Calculated properties

rhombohedral AlF3, Bi on Al's site
functional: DFT (r2SCAN)
distance between Bi and its nearest neighbor F in the +2 charge state: 2.00 Å
displacement of Bi from the lattice site in charge state +2: 0.01 Å
distance between Bi and its nearest neighbor F in the 0 charge state: 2.20 Å
displacement of Bi from the lattice site in charge state 0: 0.04 Å
distance between Bi and its nearest neighbor F in the -1 charge state: 2.25 Å
displacement of Bi from the lattice site in charge state -1: 0.15 Å